DFT results

r2SCAN+U+rVV10 gives VTcOF5·4H2O in P21 a G-modulus of 30 GPa and a Young's modulus of 73 GPa.
r2SCAN+rVV10 predicts that CaCl2-type calcium dibromide has a G-modulus of 12 GPa and a Young's modulus of 31 GPa.
r²SCAN predicts that V3Cr4 in R3m (no spin) has a G-modulus of 75.3 GPa and a Young's modulus of 205 GPa.
r²SCAN predicts that Sr3Si2 in P4_32_12 has a G-modulus of 23 GPa and a Young's modulus of 57 GPa.
r2SCAN+rVV10 predicts that Pd3Bi2S2 in I2_13 has a G-modulus of 17 GPa and a Young's modulus of 47 GPa.
r²SCAN gives Zr4Cu2N in Fd-3m a G-modulus of 64 GPa and a Young's modulus of 168 GPa.
r²SCAN gives Li2CuCo2O6 in C2/m a G-modulus of 66 GPa and a Young's modulus of 167 GPa.
r²SCAN predicts that half-Heusler LiGaSn in F-43m has a G-modulus of 40 GPa and a Young's modulus of 93 GPa.